Computed values

rhombohedral Sn2Si3C2Ge3 (R3m), +2.4% (0001) biaxial strain; DFT (PBE); volume per atom: 21 A^3/atom
orthorhombic Ga2AlP2Sb (Imm2); r2SCAN meta-GGA; conduction-band effective mass: 0.23 mₑ
monoclinic Hg2SSe (Cm); DFT (PBEsol); volume per atom: 27 A^3/atom
trigonal Ga4TeSe2S (P3m1), ε_[11-20] = -1%, uniaxial; PBE+D3(BJ); ⟨ε⊥⟩: 0.222 %
orthorhombic Li2AgAuPd2O4 (Pmm2), -1% (100) biaxial strain; DFT (PBE); elastic strain energy: 1.344 meV atom⁻¹; average in-plane stress (σxx + σyy)/2 (tensile > 0): -1.427 GPa
NbMoS3Se (P3m1), at 1.5 GPa; PBE+D3(BJ); volumetric strain: -2.655 %
orthorhombic indium scandium gallium nitride In2Sc4GaN7 (Imm2); SCAN; directionally averaged hole effective mass (harmonic mean): 0.637 mₑ
cubic Na3SbTe4 (Pm-3m); DFT (PBEsol); C11: 89.28 GPa; C12: 5.29 GPa; C44: -5.84 GPa